formula; symmetry; case; method; RPBE reaction energy for formation from the competing phases [meV atom⁻¹]
HfZr3; Pm-3m; compare: mixture; RPBE against the same mixture; 69
Na2AlSi; P4/nmm; compare: mixture; RPBE against the same mixture; 24
SrPd2Ga2; I4/mmm; compare: mixture; RPBE against the same mixture; 17